ZrOs2 (P6_3/mmc), neutral missing Zr atom, 36-atom cell by DFT (r2SCAN) => density of states within about 0.4 eV of the Fermi level 0.889 states/eV per atom
ZrTiSi2 (Pmn2_1), (010) slab, 6.8 Å film by PW91 => density of states within about 0.2 eV of the Fermi level 0.574 states/eV per atom
1T-SnSe2 (P-3m1), sheet, 4 layers by CHGNet 0.3.0+D3(BJ) (machine-learned potential) => cleavage energy 0.41 J/m²
CaC2-type SrC2 by DFT (r2SCAN) => lattice constant a 4.101 Å, lattice constant c 6.806 Å [measured: a = 4.11, c = 6.68 Å (tetragonal)]
ZnGa2S2Se2 (Cmm2), neutral missing Se atom, 28-atom cell by DFT (LDA) => mean outward shift of the defect site's first shell of neighbours -0.126 Å, largest shift of a host atom 0.541 Å
HfZrSeS3, 2D slab by PET-OMAD-S (machine-learned potential) => formation energy -1.52 eV per atom
LaMgSi (I4_1md) by DFT-PBEsol => density of states within about 0.2 eV of the Fermi level 0.814 states/eV per atom
Ti4Ni4Ge2PtSi (Pm) by DFT-PBEsol (remark: doubtful: it includes the strain energy of another functional's geometry) => formation energy -0.70 eV per atom
β-PtI2, (010) slab, 8.5 Å film by DFT-PBEsol => surface energy 0.38 J/m²
Ni3In2Sb2 (Cm) by DFT (r2SCAN) (remark: doubtful: it includes the strain energy of another functional's geometry) => formation energy -0.19 eV per atom
Cu3Zn (R-3m), (11-20) surface, 6.4 Å film by DFT-PBE (remark: doubtful: it includes the strain energy of another functional's geometry) => surface energy 1.34 J/m²
YAlO3 (R-3c), (11-20) slab, 7.9 Å film by DFT (r2SCAN) => calculated band gap 4.63 eV
HfZrSi2S2 (Imma) by RPBE => volume 17.2 Å³ per atom
CdCl2 (Pnnm), (001) slab, 7.8 Å film by hybrid DFT (HSE06) => ionization potential 8.66 eV
WMo (Cmmm), (010) slab, 4.4 Å film by DFT-PBE (remark: doubtful: it includes the strain energy of another functional's geometry) => surface energy 2.98 J/m²
TaNb3P4 (Pmm2) by DFT-PBEsol => density of states within about 0.4 eV of the Fermi level 0.317 states/eV per atom